r²SCAN predicts that the point defect $\mathrm{Ga_{Zn}}$ in tetragonal zinc aluminum selenide (ZnAl$_2$Se$_4$) (P$\bar{4}$2m, #111) (site fraction 1/8) has a total spin moment m$_s$ of the cell of 1 μB and a max. atomic spin moment m$_s$ of 0.258 μB.
GGA-PBEsol gives V substituting for Zn in ZnSiO3 (Ibam) (1 in 8) (remark: doubtful: the moment doesn't fit the electron count, so bands are partly filled on this k-mesh) a total spin moment m$_s$ of the cell of 2.889 μB and a max. atomic spin moment m$_s$ of 2.107 μB.